Simulation summary

formula; system; theory; remark; result
isolated neutral Zn–Rh atom pair; vs. Ecm, classical scattering on the repulsive part of V(r), lowest state found; scalar-relativistic CCSD(T); "not checked against measurements; less sure, as one determinant describes the pair poorly"; "MTCS at 100 eV 4.16 Å²; MTCS at 300 eV 2.61 Å²; MTCS at 1000 eV 1.43 Å²"
isolated neutral Ca–Rb atom pair; vs. Ecm, classical scattering on the repulsive part of V(r), lowest state found; scalar-relativistic PBE0; not checked against measurements; "MTCS at 100 eV 4.51 Å²; MTCS at 300 eV 2.57 Å²; MTCS at 1000 eV 1.24 Å²; MTCS at 3000 eV 0.595 Å²"
an isolated pair of neutral S and Au atoms; lowest electronic state found, classical scattering by the repulsive part of the potential, by centre-of-mass energy; scalar-relativistic Hartree-Fock; not checked against measurements; "MTCS at 100 eV 4.13 Å²; MTCS at 300 eV 2.61 Å²; MTCS at 1000 eV 1.42 Å²; MTCS at 3000 eV 0.723 Å²"
isolated neutral In–Ta atom pair; vs. Ecm, classical scattering on the repulsive part of V(r), lowest state found; scalar-relativistic ωB97M-V; not checked against measurements; "MTCS at 100 eV 5.48 Å²; MTCS at 300 eV 3.51 Å²; MTCS at 1000 eV 2.02 Å²; MTCS at 3000 eV 1.14 Å²"
an isolated pair of neutral Ag and In atoms; lowest electronic state found, classical scattering by the repulsive part of the potential, by centre-of-mass energy; scalar-relativistic MP2; not checked against measurements; "MTCS at 100 eV 5.39 Å²; MTCS at 300 eV 3.50 Å²"
an isolated pair of neutral Te and Os atoms; lowest electronic state found, classical scattering by the repulsive part of the potential, by centre-of-mass energy; scalar-relativistic LDA; not checked against measurements; "MTCS at 100 eV 5.60 Å²; MTCS at 300 eV 3.72 Å²; MTCS at 1000 eV 2.15 Å²; MTCS at 3000 eV 1.21 Å²"
isolated neutral He–B atom pair; vs. Ecm, classical scattering on the repulsive part of V(r), lowest state found; scalar-relativistic Hartree-Fock; not checked against measurements; "MTCS at 100 eV 0.568 Å²; MTCS at 300 eV 0.223 Å²; MTCS at 1000 eV 0.0550 Å²"
isolated neutral Zr–Cd atom pair; vs. Ecm, classical scattering on the repulsive part of V(r), lowest state found; scalar-relativistic ωB97M-V; not checked against measurements; "MTCS at 100 eV 5.05 Å²; MTCS at 300 eV 3.18 Å²; MTCS at 1000 eV 1.81 Å²; MTCS at 3000 eV 0.969 Å²"
isolated neutral He–Si atom pair; vs. Ecm, classical scattering on the repulsive part of V(r), lowest state found; scalar-relativistic CCSD(T); not checked against measurements; "MTCS at 100 eV 1.11 Å²; MTCS at 300 eV 0.485 Å²; MTCS at 1000 eV 0.144 Å²; MTCS at 3000 eV 0.0414 Å²"
isolated neutral Li–K atom pair; vs. Ecm, classical scattering on the repulsive part of V(r), lowest state found; scalar-relativistic ωB97M-V; not checked against measurements; "MTCS at 100 eV 1.74 Å²; MTCS at 300 eV 0.760 Å²; MTCS at 1000 eV 0.283 Å²; MTCS at 3000 eV 0.0920 Å²"
an isolated pair of neutral Be and Rh atoms; lowest electronic state found, classical scattering by the repulsive part of the potential, by centre-of-mass energy; scalar-relativistic r2SCAN; not checked against measurements; "MTCS at 100 eV 2.13 Å²; MTCS at 300 eV 1.19 Å²; MTCS at 1000 eV 0.537 Å²; MTCS at 3000 eV 0.226 Å²"
isolated neutral Be–Sn atom pair; vs. Ecm, classical scattering on the repulsive part of V(r), lowest state found; scalar-relativistic Hartree-Fock; not checked against measurements; "MTCS at 100 eV 2.52 Å²; MTCS at 300 eV 1.37 Å²; MTCS at 1000 eV 0.594 Å²; MTCS at 3000 eV 0.245 Å²"
isolated neutral O–Xe atom pair; vs. Ecm, classical scattering on the repulsive part of V(r), lowest state found; scalar-relativistic Hartree-Fock; not checked against measurements; "MTCS at 100 eV 3.22 Å²; MTCS at 300 eV 1.95 Å²; MTCS at 1000 eV 0.936 Å²; MTCS at 3000 eV 0.426 Å²"
isolated neutral Cl–Au atom pair; vs. Ecm, classical scattering on the repulsive part of V(r), lowest state found; scalar-relativistic r2SCAN; not checked against measurements; "MTCS at 100 eV 4.15 Å²; MTCS at 300 eV 2.64 Å²; MTCS at 1000 eV 1.46 Å²; MTCS at 3000 eV 0.748 Å²"
isolated neutral Cr–Lu atom pair; vs. Ecm, classical scattering on the repulsive part of V(r), lowest state found; scalar-relativistic LDA; not checked against measurements; "MTCS at 100 eV 3.81 Å²; MTCS at 300 eV 2.50 Å²; MTCS at 1000 eV 1.46 Å²; MTCS at 3000 eV 0.797 Å²"
an isolated pair of neutral O and Co atoms; lowest electronic state found, classical scattering by the repulsive part of the potential, by centre-of-mass energy; scalar-relativistic r2SCAN; not checked against measurements; "MTCS at 100 eV 1.97 Å²; MTCS at 300 eV 1.16 Å²; MTCS at 1000 eV 0.588 Å²; MTCS at 3000 eV 0.258 Å²"
an isolated pair of neutral H and K atoms; lowest electronic state found, classical scattering by the repulsive part of the potential, by centre-of-mass energy; scalar-relativistic Hartree-Fock; not checked against measurements; "MTCS at 100 eV 0.846 Å²; MTCS at 300 eV 0.347 Å²; MTCS at 1000 eV 0.0970 Å²; MTCS at 3000 eV 0.0251 Å²"
pair of neutral Y atoms in vacuum; vs. Ecm, classical scattering on the repulsive part of V(r), lowest state found; scalar-relativistic PBE0; not checked against measurements; "MTCS at 100 eV 5.02 Å²; MTCS at 300 eV 3.12 Å²; MTCS at 1000 eV 1.64 Å²; MTCS at 3000 eV 0.849 Å²"
isolated neutral La–Bi atom pair; vs. Ecm, classical scattering on the repulsive part of V(r), lowest state found; scalar-relativistic ωB97M-V; not checked against measurements; "MTCS at 100 eV 6.69 Å²; MTCS at 300 eV 4.21 Å²; MTCS at 1000 eV 2.40 Å²; MTCS at 3000 eV 1.33 Å²"
isolated neutral F–As atom pair; vs. Ecm, classical scattering on the repulsive part of V(r), lowest state found; scalar-relativistic LDA; not checked against measurements; "MTCS at 100 eV 2.52 Å²; MTCS at 300 eV 1.54 Å²; MTCS at 1000 eV 0.729 Å²; MTCS at 3000 eV 0.330 Å²"
an isolated pair of neutral C and Sn atoms; lowest electronic state found, classical scattering by the repulsive part of the potential, by centre-of-mass energy; scalar-relativistic LDA; not checked against measurements; "MTCS at 100 eV 2.67 Å²; MTCS at 300 eV 1.55 Å²; MTCS at 1000 eV 0.755 Å²; MTCS at 3000 eV 0.329 Å²"
isolated neutral P–Au atom pair; vs. Ecm, classical scattering on the repulsive part of V(r), lowest state found; scalar-relativistic LDA; not checked against measurements; "MTCS at 100 eV 3.98 Å²; MTCS at 300 eV 2.55 Å²; MTCS at 1000 eV 1.37 Å²; MTCS at 3000 eV 0.694 Å²"
isolated neutral W–Ir atom pair; vs. Ecm, classical scattering on the repulsive part of V(r), lowest state found; scalar-relativistic LDA; not checked against measurements; "MTCS at 100 eV 5.04 Å²; MTCS at 300 eV 3.52 Å²; MTCS at 1000 eV 2.16 Å²; MTCS at 3000 eV 1.28 Å²"
isolated neutral Ge–Ir atom pair; vs. Ecm, classical scattering on the repulsive part of V(r), lowest state found; scalar-relativistic ωB97M-V; not checked against measurements; "MTCS at 100 eV 4.60 Å²; MTCS at 300 eV 3.01 Å²; MTCS at 1000 eV 1.71 Å²; MTCS at 3000 eV 0.960 Å²"
an isolated pair of neutral O and F atoms; lowest electronic state found, classical scattering by the repulsive part of the potential, by centre-of-mass energy; scalar-relativistic ωB97M-V; "not checked against measurements; the basis may hold a barely bound electron too tightly"; "MTCS at 100 eV 1.32 Å²; MTCS at 300 eV 0.750 Å²; MTCS at 1000 eV 0.324 Å²; MTCS at 3000 eV 0.114 Å²"
an isolated pair of neutral Mo and W atoms; lowest electronic state found, classical scattering by the repulsive part of the potential, by centre-of-mass energy; scalar-relativistic ωB97M-V; not checked against measurements; "MTCS at 100 eV 4.62 Å²; MTCS at 300 eV 3.18 Å²; MTCS at 1000 eV 1.90 Å²; MTCS at 3000 eV 1.07 Å²"
isolated neutral Sc–Cs atom pair; vs. Ecm, classical scattering on the repulsive part of V(r), lowest state found; scalar-relativistic r2SCAN; not checked against measurements; "MTCS at 100 eV 5.06 Å²; MTCS at 300 eV 2.99 Å²; MTCS at 1000 eV 1.49 Å²; MTCS at 3000 eV 0.752 Å²"
an isolated pair of neutral C and Sb atoms; lowest electronic state found, classical scattering by the repulsive part of the potential, by centre-of-mass energy; scalar-relativistic Hartree-Fock; not checked against measurements; "MTCS at 100 eV 2.94 Å²; MTCS at 300 eV 1.64 Å²; MTCS at 1000 eV 0.778 Å²; MTCS at 3000 eV 0.336 Å²"
isolated neutral N–Xe atom pair; vs. Ecm, classical scattering on the repulsive part of V(r), lowest state found; scalar-relativistic MP2; not checked against measurements; "MTCS at 100 eV 3.20 Å²; MTCS at 300 eV 1.85 Å²; MTCS at 1000 eV 0.875 Å²; MTCS at 3000 eV 0.388 Å²"
an isolated pair of neutral Na and S atoms; lowest electronic state found, classical scattering by the repulsive part of the potential, by centre-of-mass energy; scalar-relativistic LDA; not checked against measurements; "MTCS at 100 eV 2.41 Å²; MTCS at 300 eV 1.35 Å²; MTCS at 1000 eV 0.617 Å²; MTCS at 3000 eV 0.244 Å²"
isolated neutral Mn–Se atom pair; vs. Ecm, classical scattering on the repulsive part of V(r), lowest state found; scalar-relativistic LDA; not checked against measurements; "MTCS at 100 eV 3.69 Å²; MTCS at 300 eV 2.32 Å²; MTCS at 1000 eV 1.22 Å²; MTCS at 3000 eV 0.608 Å²"
isolated neutral Cl–Sr atom pair; vs. Ecm, classical scattering on the repulsive part of V(r), lowest state found; scalar-relativistic r2SCAN; not checked against measurements; "MTCS at 100 eV 4.25 Å²; MTCS at 300 eV 2.47 Å²; MTCS at 1000 eV 1.18 Å²; MTCS at 3000 eV 0.561 Å²"